Computed values

formula  system  theory  remark  E_ads before reaction (negative = bound) [eV]  reaction energy from separated reactants to separated products [eV]  ΔE_rxn from separated reactants to products still adsorbed on the surface [eV]  energy of desorption of the volatile reaction product [eV]
α-cristobalite SiO2(101) with a single-silanol surface concentration of 4.9 × 10¹⁴ cm⁻²  reaction Ga-O-H* + ZnEt2 → Ga-O-ZnEt* + C2H6 (next cycle's ligand exchange; following O-H* + GaMe3 → O-GaMe2* + CH4 and then O-GaMe2* + H2O → O-GaMe(OH)* + CH4 and then O-GaMe(OH)* + H2O → O-Ga(OH)2* + CH4; the grafted Ga is bonded to one O and one OH of the surface), 1.63 nm² cell  HSE06-D3(BJ)//r2SCAN+rVV10  not checked against measurements; the starting surface has a lower form  -0.79  -1.29  -1.60  0.31